Compound; Space group; Case; Functional; min. optical phonon freq. at Γ (imag. as negative) [1/cm]
SiGe; P63mc; +0.5% biaxial strain in the (10-10) plane; PET-MAD-S 1.6 (machine-learned potential); 64.97
LaAg2Al2; I4/mmm; at 3 GPa; DFT (r2SCAN); 67.79